First-principles data

Task: estimate the DFT-HSE06 result for HoNi3B2 (P6/mmm) (remark: not the ground state; doubtful).
Answer: electronic DOS in a window of about ±0.2 eV centered on the Fermi energy 0.286 states/eV per atom

Task: estimate the TASK result for Sc6S (P-31m).
Answer: electronic DOS in a window of about ±0.2 eV centered on the Fermi energy 1.043 states/eV per atom

Q: What does r2SCAN+D3(BJ)-ATM+SOC give for Ag2Te3 (R-3m)?
A: The electronic DOS in a window of about ±0.2 eV centered on the Fermi energy is 0.560 states/eV per atom.

Q: What does AM05 give for Ti3Mo2C2N3 (R3m) (at p = 4 GPa)?
A: The electronic DOS in a window of about ±0.2 eV centered on the Fermi energy is 0.435 states/eV per atom.